Simulation summary

Cu2Au5Al2 (space group P1) by r²SCAN -> plasma frequency ωp 5.34 eV, √⟨v_F²⟩ 8.07 ×10⁵ m/s, ρ0 × λ 14.8 ×10⁻¹⁶ Ω m², minimum plasma frequency 4.85 eV, ħω_p (max) 5.80 eV, product of bulk resistivity and mean free path (ρ0λ) along the optimal axis 12.9 ×10⁻¹⁶ Ω m²